Relaxed structures from a DFT study of C on S's site next to Se on S's site in MoS2 (P63/mmc); 2H polytype, at the measured lattice

They can include metastable forms, forms that only their symmetry keeps from distorting, and reference structures, such as a clean host or a free molecule. Many lattices were held, and may come from another functional. Learned potentials proposed many of the starting structures, and made any amorphous part.

A supercell with the defect (1 C, 40 Mo, 78 S and 1 Se atoms), relaxed in r2SCAN:
120
Lattice="12.676 0 0 1.5845 -2.7444 -12.324 1.5845 13.7222 0" pbc="T T T"
S 6.299 -1.831 -10.796
S 9.505 -1.833 -10.823
S 12.712 -1.831 -10.795
S 4.73 0.891 -10.796
S 7.912 0.913 -10.821
S 11.098 0.911 -10.821
S 14.281 0.89 -10.795
S 3.168 3.665 -10.819
S 6.331 3.665 -10.826
S 9.505 3.658 -10.829
S 12.678 3.661 -10.825
S 4.751 6.421 -10.818
S 7.921 6.411 -10.825
S 11.09 6.406 -10.827
S 14.258 6.413 -10.823
S 3.182 9.186 -10.794
S 6.321 9.186 -10.794
S 9.503 9.151 -10.819
S 12.677 9.151 -10.818
C 3.167 -1.825 -10.05
Mo 7.921 -0.92 -9.265
Mo 11.089 -0.92 -9.265
Mo 3.167 1.848 -9.253
Mo 6.33 1.841 -9.264
Mo 9.505 1.83 -9.273
Mo 12.68 1.838 -9.264
Mo 4.752 4.586 -9.268
Mo 7.922 4.577 -9.275
Mo 11.088 4.576 -9.274
Mo 14.258 4.582 -9.27
Mo 3.159 7.327 -9.261
Mo 6.345 7.325 -9.263
Mo 9.508 7.318 -9.27
Mo 12.671 7.319 -9.268
Mo 7.93 10.06 -9.252
Mo 11.089 10.062 -9.267
Mo 14.25 10.061 -9.252
Mo 1.586 -0.912 -9.199
Mo 4.748 -0.912 -9.2
Mo 4.752 10.071 -9.198
S 7.921 0.919 -7.718
S 11.088 0.918 -7.718
S 1.573 0.958 -7.689
S 4.762 0.959 -7.69
S 3.167 3.683 -7.707
S 6.34 3.673 -7.716
S 9.505 3.659 -7.72
S 12.67 3.671 -7.717
S 4.753 6.413 -7.714
S 7.927 6.399 -7.716
S 11.088 6.401 -7.715
S 14.251 6.404 -7.712
S 3.14 9.126 -7.687
S 6.364 9.125 -7.688
S 9.516 9.141 -7.706
S 12.662 9.142 -7.705
S 7.957 11.887 -7.69
S 11.089 11.892 -7.715
S 14.222 11.887 -7.689
Se 4.751 11.898 -7.42
S 1.58 -0.914 -4.623
S 4.758 -0.912 -4.62
S 7.924 -0.916 -4.63
S 11.092 -0.916 -4.63
S 3.171 1.83 -4.631
S 6.338 1.828 -4.631
S 9.508 1.826 -4.633
S 12.675 1.829 -4.633
S 1.585 4.572 -4.633
S 4.753 4.572 -4.634
S 7.923 4.571 -4.636
S 11.093 4.571 -4.636
S 3.168 7.318 -4.632
S 6.338 7.317 -4.634
S 9.508 7.318 -4.637
S 12.677 7.317 -4.635
S 4.753 10.058 -4.623
S 7.924 10.063 -4.631
S 11.093 10.063 -4.633
S 14.261 10.063 -4.629
Mo 1.585 0.917 -3.077
Mo 4.753 0.918 -3.071
Mo 7.923 0.914 -3.077
Mo 11.093 0.914 -3.075
Mo 3.169 3.658 -3.076
Mo 6.339 3.659 -3.079
Mo 9.508 3.658 -3.081
Mo 12.676 3.657 -3.077
Mo 1.584 6.401 -3.078
Mo 4.754 6.402 -3.079
Mo 7.923 6.402 -3.082
Mo 11.092 6.402 -3.082
Mo 3.167 9.146 -3.073
Mo 6.34 9.146 -3.075
Mo 9.508 9.146 -3.079
Mo 12.676 9.147 -3.078
Mo 4.753 11.893 -3.071
Mo 7.925 11.891 -3.072
Mo 11.092 11.892 -3.075
Mo 14.259 11.892 -3.071
S 3.165 1.829 -1.517
S 6.339 1.831 -1.521
S 9.508 1.83 -1.524
S 12.68 1.828 -1.519
S 1.584 4.572 -1.522
S 4.754 4.573 -1.524
S 7.924 4.573 -1.527
S 11.092 4.573 -1.526
S 3.169 7.315 -1.523
S 6.34 7.315 -1.525
S 9.508 7.316 -1.527
S 12.675 7.316 -1.526
S 1.583 10.062 -1.52
S 4.754 10.062 -1.52
S 7.925 10.06 -1.522
S 11.092 10.061 -1.524
S 3.169 12.814 -1.516
S 6.338 12.808 -1.517
S 9.509 12.808 -1.52
S 12.676 12.808 -1.519

A supercell with the defect (40 Mo, 79 S and 1 Se atoms), relaxed in r2SCAN:
120
Lattice="12.676 0 0 1.5845 -2.7444 -12.324 1.5845 13.7222 0" pbc="T T T"
S 3.167 -1.829 -10.805
S 6.339 -1.828 -10.806
S 9.505 -1.826 -10.805
S 12.673 -1.829 -10.806
S 4.753 0.916 -10.801
S 7.92 0.918 -10.804
S 11.091 0.917 -10.803
S 14.258 0.915 -10.801
S 3.167 3.661 -10.764
S 6.338 3.661 -10.801
S 9.506 3.66 -10.807
S 12.673 3.661 -10.801
S 4.753 6.408 -10.801
S 7.922 6.407 -10.806
S 11.089 6.407 -10.806
S 14.258 6.408 -10.801
S 3.167 9.15 -10.804
S 6.337 9.153 -10.807
S 9.506 9.152 -10.807
S 12.673 9.153 -10.807
Mo 1.58 -0.917 -9.25
Mo 4.755 -0.917 -9.251
Mo 7.922 -0.912 -9.25
Mo 9.506 1.832 -9.25
Mo 7.925 4.577 -9.251
Mo 11.086 4.577 -9.251
Mo 6.34 7.326 -9.251
Mo 9.506 7.323 -9.252
Mo 12.671 7.326 -9.251
Mo 4.752 10.065 -9.251
Mo 7.923 10.066 -9.252
Mo 11.089 10.067 -9.251
Mo 14.258 10.066 -9.251
Mo 11.089 -0.913 -9.25
Mo 3.167 1.811 -9.239
Mo 6.339 1.831 -9.246
Mo 12.672 1.831 -9.246
Mo 4.77 4.587 -9.239
Mo 14.241 4.587 -9.239
Mo 3.167 7.324 -9.247
S 1.575 0.903 -7.691
S 4.76 0.903 -7.691
S 7.924 0.916 -7.694
S 11.088 0.916 -7.694
S 6.352 3.662 -7.692
S 9.506 3.662 -7.696
S 12.659 3.662 -7.692
S 4.76 6.421 -7.692
S 7.923 6.409 -7.697
S 11.088 6.409 -7.697
S 14.251 6.421 -7.692
S 3.167 9.154 -7.695
S 6.339 9.154 -7.696
S 9.506 9.152 -7.697
S 12.672 9.154 -7.696
S 4.752 11.893 -7.696
S 7.924 11.893 -7.696
S 11.09 11.895 -7.695
S 14.257 11.893 -7.695
Se 3.167 3.662 -7.533
S 1.585 -0.917 -4.634
S 4.754 -0.917 -4.634
S 7.923 -0.917 -4.635
S 11.092 -0.917 -4.635
S 3.169 1.824 -4.629
S 6.338 1.828 -4.633
S 9.507 1.828 -4.634
S 12.676 1.828 -4.633
S 1.582 4.574 -4.628
S 4.757 4.574 -4.628
S 7.923 4.572 -4.633
S 11.092 4.572 -4.633
S 3.169 7.317 -4.632
S 6.338 7.316 -4.633
S 9.507 7.316 -4.634
S 12.677 7.316 -4.633
S 4.754 10.061 -4.634
S 7.923 10.061 -4.635
S 11.092 10.06 -4.635
S 14.261 10.061 -4.634
Mo 1.583 0.912 -3.077
Mo 4.755 0.912 -3.077
Mo 7.923 0.913 -3.08
Mo 11.091 0.913 -3.079
Mo 3.169 3.658 -3.077
Mo 6.34 3.657 -3.077
Mo 9.507 3.657 -3.079
Mo 12.675 3.657 -3.076
Mo 1.585 6.404 -3.076
Mo 4.754 6.404 -3.076
Mo 7.923 6.402 -3.079
Mo 11.092 6.402 -3.079
Mo 3.169 9.147 -3.079
Mo 6.339 9.147 -3.08
Mo 9.507 9.146 -3.081
Mo 12.676 9.146 -3.08
Mo 4.754 11.891 -3.079
Mo 7.923 11.89 -3.08
Mo 11.092 11.891 -3.081
Mo 14.261 11.891 -3.08
S 3.169 1.827 -1.523
S 6.34 1.827 -1.524
S 9.507 1.827 -1.525
S 12.675 1.827 -1.523
S 1.585 4.573 -1.522
S 4.754 4.573 -1.523
S 7.924 4.573 -1.524
S 11.091 4.573 -1.523
S 3.169 7.318 -1.522
S 6.339 7.318 -1.524
S 9.507 7.318 -1.525
S 12.676 7.318 -1.523
S 1.584 10.062 -1.525
S 4.754 10.062 -1.525
S 7.923 10.062 -1.526
S 11.091 10.062 -1.526
S 3.169 12.804 -1.524
S 6.339 12.804 -1.525
S 9.508 12.805 -1.526
S 12.676 12.805 -1.526
